Simulation summary

MgCdZn2Te4 (space group P-4m2)
functional: PBEsol
ΘD (elastic): 192.1 K

Ag₂CaGe (space group No. 166)
functional: PBEsol
ΘD (elastic): 208.9 K

AsGa₃PSb (space group No. 156)
functional: PBEsol
ΘD (elastic): 317.2 K

N₄NbTiW₂ (space group No. 38)
functional: PBEsol
ΘD (elastic): 693.2 K

CaO₃Sr₂ (space group No. 164)
functional: SOGGA
ΘD (elastic): 489.0 K

Si₆TaZr₂ (space group No. 21)
functional: PBEsol
ΘD (elastic): 582.1 K

Al₄BaO₈Sr (space group No. 1)
functional: r2SCAN
ΘD (elastic): 464.7 K

AlBaGaO₄ (space group No. 1)
functional: HSE06
ΘD (elastic): 392.2 K

CoFe₈Ni₃ (space group No. 12)
functional: SevenNet-l3i5 (machine-learned potential)
ΘD (elastic): 392.6 K

NiSnZr₂ (space group No. 11)
functional: PBEsol
ΘD (elastic): 297.2 K

PtAgCu2 (space group I4/mmm)
functional: PBEsol
ΘD (elastic): 283.9 K

C₇Si₆Sn (space group No. 119)
functional: PBEsol
ΘD (elastic): 941.0 K